Calculated properties

We ran HSE on B on Si's site next to interstitial Mn in diamond cubic Si (Fd-3m) (charge 0, spin 2, about Cs symmetry, nucleus: Si with 4 Si at 2.35 to 2.47 Å and 1 Mn at 2.41 Å, 2.41 Å from the atom with the most spin) and found that its integrated spin magnetization in the atom's Voronoi volume is 0.053 electrons, its s-projected spin magnetization within the atom's PAW sphere is -0.005 electrons and its p-orbital spin population in the atom's PAW sphere is 0.018 electrons.